Calculated properties

Within HISS, Mg on Si's site next to Mg on Si's site in 4H-SiC in P63mc (on the hexagonal site of Si and the quasi-cubic site of Si, net spin 3 μB at charge -1 and 2 μB at charge -2, in a metastable form at charge -2) (remark: the spin is unsure; the pair isn't bound at some charges; such values missed their lab check) is found to have a relaxation energy in charge state -1, from the equilibrium geometry of charge state -2 of 0.46 eV, a Huang–Rhys factor S for relaxation in charge state -1 from the geometry of charge state -2 of 6.5, an effective phonon energy ħΩ in charge state -1, along the -1/-2 configuration coordinate of 65 meV, a relaxation energy in charge state -2, from the equilibrium geometry of charge state -1 of 0.52 eV, a Huang–Rhys factor S for relaxation in charge state -2 from the geometry of charge state -1 of 6.9 and an effective phonon energy ħΩ in charge state -2, along the -1/-2 configuration coordinate of 71 meV. A recoiling Hf atom in HfO2 (monoclinic baddeleyite structure, axes a < b < c, β = 99°, bonded to 7 O, 192-atom cell at 0 K, kicked along [-1 -0.09 0.02], 47° from pointing at a bonded neighbour, on a line that passes 0.8 Å from the O atom 3.5 Å ahead) was studied in r2SCAN molecular dynamics, where its highest kinetic energy reached by any atom except the primary knock-on atom after a recoil of 11.9 eV equals 1.8 eV, its highest kinetic energy reached by any atom except the primary knock-on atom after a recoil of 14.3 eV equals 1.1 eV, its highest kinetic energy reached by any atom except the primary knock-on atom after a recoil of 17.2 eV equals 1.7 eV, its highest kinetic energy reached by any atom except the primary knock-on atom after a recoil of 20.6 eV equals 2.3 eV, its highest kinetic energy reached by any atom except the primary knock-on atom after a recoil of 24.8 eV equals 3.2 eV and its highest kinetic energy reached by any atom except the primary knock-on atom after a recoil of 29.7 eV equals 4.0 eV. initially unpassivated aluminum (100) surface with sulfur adsorbed to an areal density of 0.8 atoms/nm² (1.27 nm² cell) was studied in r2SCAN+rVV10 (remark: this method missed its lab check on level shifts), where its electronic work function equals 4.46 eV and its ΔΦ relative to the unmodified surface equals 0.04 eV. Within harmonic transition-state theory on optB88-vdW//rev-vdW-DF2, the reaction SiH3CH2CHCH2* → CH2CHCH2* + SiH3* on Ni/Si-terminated NiSi(010) (axes b < a < c) (remark: the same calculation in rev-vdW-DF2 missed its lab check on barriers; a pose with a barely broken bond is lower; a much lower path may exist) is found to have a log10 of the reverse reaction rate per site in s⁻¹ at unit coverages and 300 °C of 2.9. the dissociation of adsorbed CH3CHCH into adsorbed CH3CCH and H on Ir(100) was studied in optB88-vdW//rev-vdW-DF2 (remark: not checked against measurements), where its ΔrE for separately adsorbed species equals -0.96 eV. A Zn atom (bonded to 4 O; 3.28 Å from the defect) at an O vacancy with one H 3.9 Å away (charge -1; as H on metal; the missing O was bonded to 3 Ga; the metals nearest to the vacant site are Ga at 1.3 Å, Ga at 1.5 Å, Zn at 1.8 Å, Zn at 3.2 Å and Zn at 3.3 Å) in amorphous gallium-zinc oxide (1:1 Ga:Zn) was studied in HSE06 on r2SCAN geometries (remark: such values missed their lab check; a learned potential made the glass; metals trap two of the electrons), where its nuclear quadrupole coupling constant C_Q of ⁶⁷Zn equals 25.0 MHz. Within HSE06, C on O's site in hexagonal La2O3 in P-3m1 (net spin 1 μB at charge +5 and 0 μB at charge +4, in a metastable form at charge +5) (remark: it has rearranged away from the named sites; one charge is never the lowest (negative U); an unsure charge correction; from an extrapolated curve; such barriers missed their lab check, and real ones can be far lower) is found to have a classical e⁻ capture barrier (CCD curve crossing, q_initial = +5) of 1.41 eV and an activation barrier for capture of an electron at charge +5, Marcus model of 1.77 eV. Within r2SCAN ΔSCF, an In atom (with a share of the trapped electrons; neighbours O at 2.14, 2.15 and 2.20 Å; nearest metal Zn at 2.71 Å; 1.45 Å from the defect) at an O vacancy (charge 0; the missing O was bonded to 1 In and 3 Zn; nearest metals In at 1.5 Å, Zn at 1.9 Å, Zn at 2.2 Å, Zn at 2.9 Å and Zn at 3.3 Å) in amorphous indium-zinc oxide (1:1 In:Zn) (remark: not checked against measurements; a learned potential made the glass) is found to have a core-electron binding energy shift ΔCEBE of In 3d from the In mean in the defect-free film of -0.28 eV. SiH3N(CH3)2* scission to SiH2N(CH3)2* + H* over Ni-terminated δ-phase Ni2Si (100) (lattice axes b < a < c) carrying 2.9 preadsorbed PF3 per nm² (1.05 nm² cell) was studied in RPBE//rev-vdW-DF2 (remark: the layer rearranges into a higher form than its reference, and a lower one may exist), where its Ea,app (from the gas-phase reactant) equals -0.39 eV and its TS energy shift, covered minus clean surface, gas-referenced equals 0.68 eV. Within ωB97M-V//ωB97X-D3(BJ), gaseous SeH(NHtBu) (name: (tert-butylamido)hydridoselenium) (remark: the ion is at best metastable) is found to have a cation relaxation energy (E_relaxed − E_neutral geometry) of -1.15 eV. Within harmonic transition-state theory on rev-vdW-DF2, the surface reaction MoO2I2_ads → MoO2I_ads + I_ads on Mo(321) with 12.6 × 10¹⁴ cm⁻² of preadsorbed NH (1.11 nm² cell) (remark: this method missed its lab check on clean surfaces' barriers; it may split as it lands; may be too fast, as any rise to the separated fragments isn't counted) is found to have a log10 k_fwd (s⁻¹) at 200 °C of 8.2, a log10 k_fwd (s⁻¹) at 300 °C of 9.0 and a log10 k_fwd (s⁻¹) at 400 °C of 9.6. Within HISS, O_i near the a-HfO2/a-InGa3Zn2O8 interface (0.7 Å into the amorphous HfO2 from interface 1, bonded to 2 O at charge +2, bonded to 2 Hf + 2 Zn at charge -2) (remark: one site in one model; a metastable level in HSE06; includes a wider rearrangement of the stack; not converged with the cell's size; the same calculation in HSE06 missed its lab check) is found to have a 0/-1 trap level above the valence band edge of amorphous InGa3Zn2O8 of 2.90 eV.